Simulation summary

KTl2LuF6 (I4/m); HSE06; calculated E$_{g}$ (direct) 5.35 eV; calculated SOC-corrected band gap 5.15 eV; calculated minimum vertical band gap in the presence of SOC 5.15 eV
Na2Mg2NiH6 (Pnma); HSE06; calculated E$_{g}$ (direct) 2.60 eV; calculated SOC-corrected band gap 2.60 eV